Simulation summary

formula  space group  case  observed  method  remark  mean electron effective mass [electron masses]
Zr3HfO8  Pmm2  -  -  rev-vdW-DF2  -  0.82
α-B  -  [11$\bar{2}$0] axis strained uniaxially by -1.6%  unstrained B (β-rhombohedral, R-3m): electron mass = 4.5 m_e  r2SCAN  -  0.63
ZnGa$_2$SnO$_6$  R3  [11$\bar{2}$0] axis strained uniaxially by +3%  -  PBEsol  -  0.19
CdAl2O4  Imma  -  -  r2SCAN  -  0.32
TlH2N  P21/m  +0.5% biaxial strain in the (001) plane  -  r²SCAN-L  -  0.35
La$_2$CrAlO$_6$  P4/mmm  -  -  mTASK  not the ground state  0.60
BeHg3S4  P-43m  -  -  rMGGAC  -  0.17
CO2-III  Cmce  at 4 GPa  -  rVV10  -  1.31
GaAl$_4$P$_4$As  R3m  [0001]–[11$\bar{2}$0] shear strain: +2.4%  -  PBEsol  -  0.33
C$_6$H$_{18}$SSi$_2$  C2/c  -  -  r²SCAN+rVV10  -  0.53
Ag$_3$InAl$_2$Se$_6$  I$\bar{4}$  at 2 GPa  -  PBEsol  -  0.09
wolframite-type MgWO4  P2/c  +1% biaxial strain in the (001) plane, other dimensions held  -  r²SCAN+rVV10  -  2.21